{"formula": "KBiZr2O6", "sg": "Pmm2, #25", "xc": "PBE", "remark": "doubtful", "hole mass (harmonic mean over directions) [m_e]": 1.832}